Calculations on a Tc<sub>Si</sub> center in quartz (SiO<sub>2</sub>) (P3<sub>2</sub>21) (total magnetization (μB): 1 for q = +2, 2 for q = +1) with r2SCAN (remark: from an extrapolated curve; such barriers missed their lab check, and real ones can be far lower) yield a Marcus hole-capture barrier, q = +1 of 0.21 eV. With DD-r²SCAN, we obtain for the (In<sub>Si</sub>–Pt<sub>Si</sub>) defect complex in Si (total magnetization (μB): 1 for q = 0, 0 for q = -1) (remark: other motions may carry the capture; such barriers missed their lab check, and real ones can be far lower) a Marcus hole-capture barrier, q = -1 of 0.50 eV. With DD-r²SCAN, we obtain for interstitial H in ZnTe (F-43m) (net spin 0 μB at charge +1 and 1 μB at charge 0) (remark: one charge is never the lowest (negative U); such barriers missed their lab check, and real ones can be far lower) a non-radiative electron-capture barrier by Marcus theory, starting from charge state +1 of 0.01 eV, a ΔE<sub>b</sub> for hole capture, q = 0 (classical, from potential energy curves along the configuration coordinate) of 0.84 eV and a Marcus hole-capture barrier, q = 0 of 0.25 eV. Calculations on P on Si's site next to a vacancy of N in β-Si3N4 (P63/m) (on the N site with 3 Si neighbours at a mean 1.74 Å, net spin 0 μB at charge 0 and 1 μB at charge -1) with r2SCAN (remark: one charge is never the lowest (negative U); such barriers missed their lab check, and real ones can be far lower) yield a non-radiative electron-capture barrier by Marcus theory, starting from charge state 0 of 0.04 eV and a Marcus hole-capture barrier, q = -1 of 1.51 eV.